Simulation summary

Within PET-MAD-S 1.6 (machine-learned potential), the (11-20) surface of Cd2HgS2Te (space group P3m1) (8.6 Å film) is found to have a γ_surf of 0.24 J/m^2. The (11-20) surface of InGaNAs (space group R3m) (7.4 Å film) was studied in PW91, where its E_vac − E_VBM equals 5.05 eV. Within TPSS, the S_Sn (q = 0) defect (next to 3 Se) in rhombohedral Sn2Ge2SSe3 (space group #160) (32-atom supercell) is found to have a theoretical maximum gap around the Fermi energy of 0.383 eV and a theoretical electronic gap between occupied and empty levels of 0.383 eV. The Sn_Al defect in monoclinic Mg2AlIn intermetallic (space group #10) (1 of 8 replaced) was studied in PET-MAD-S 1.6 (machine-learned potential), where its ΔE_sub equals -0.31 eV.